According to AM05, Y3Sc4N7 (R3m) (remark: doubtful: it includes the strain energy of another functional's geometry) has an E$_{form}$ of -1.8 eV/atom. At the PBE+D3(BJ) level, a sheet of WTe2 (Pmn21) (1 layer) shows an E$_{form}$ of 0.0 eV/atom.